Computed values

compound & case & functional & remark & result \\
\hline
rearranged form of amorphous Si3N4 with F and NH, after replacing 2.6 N per nm² by 3 F each & 1.16 nm² supercell & r2SCAN+rVV10 & a rebuilt layer, which a real surface needn't reach; one patch of a glass that a learned potential made & number of back bonds broken in the simulation cell 2 \\
gas-phase dissociation SiBr(OMe)3⁺ → Si(OMe)3⁺ + Br & - & ωB97M-V//ωB97X-D3(BJ) & not checked against measurements & 0 K dissociation energy 0.57 eV \\